First-principles data

L12 hafnium trialuminide [Pm-3m] by r2SCAN → crystallographic density D_x 6.43 g cm⁻³, atomization energy per atom 4.69 eV atom⁻¹, DOS at the Fermi level 0.41 per eV per atom [experimental value: HfAl3 (I4/mmm): density = 6.31 g/cm³ (X-ray)]
NbTlS3 [Pnma] by HSE06 → calculated electronic band gap 0.88 eV
VTi2N3 [P-3m1] by r2SCAN → V/N 9.3 A^3/atom
SrLaO4 [Cm] by r2SCAN → V/N 16.6 A^3/atom